Computed values

Calculations on LaCuSe2 in P2/m, No. 10 (temperature: 300 K) with r2SCAN+rVV10 yield a κ_lat of 2.0 W/mK, an isotopically pure lattice thermal conductivity of 2.0 W/mK, a lattice thermal conductivity at a grain size of 100 nm of 1.3 W/mK, a phonon thermal diffusivity Dph of 1.2 mm²/s, an isochoric heat capacity Cv of 1.58 MJ/(m³ K) and a heat-capacity-weighted anharmonic phonon linewidth as a percentage of frequency of 3.8. With r2SCAN+rVV10, we obtain for 2H-MoSe2 (temperature: 600 K) a κ_lat of 17 W/mK, an isotopically pure lattice thermal conductivity of 17 W/mK, a lattice thermal conductivity at a grain size of 100 nm of 9.5 W/mK, a phonon thermal diffusivity Dph of 8.5 mm²/s, an isochoric heat capacity Cv of 1.96 MJ/(m³ K) and a heat-capacity-weighted anharmonic phonon linewidth as a percentage of frequency of 0.67. Calculations on IrF3 in R-3c, No. 167 (temperature: 600 K) with r2SCAN meta-GGA yield a κ_lat of 11 W/mK, an isotopically pure lattice thermal conductivity of 11 W/mK, a lattice thermal conductivity at a grain size of 100 nm of 8.5 W/mK, a phonon thermal diffusivity Dph of 3.5 mm²/s, an isochoric heat capacity Cv of 3.22 MJ/(m³ K) and a heat-capacity-weighted anharmonic phonon linewidth as a percentage of frequency of 4.8. With r2SCAN+rVV10, we obtain for Nb4SiTe4 in Pbam, No. 55 (temperature: 600 K) (remark: metallic, and in good metals electrons carry most of the heat; the lattice part leaves out scattering by electrons, so may be too high) a κ_lat (a axis) of 0.66 W/mK, a lattice contribution to the b-axis thermal conductivity of 0.69 W/mK and a κ_lat (c axis) of 9.8 W/mK.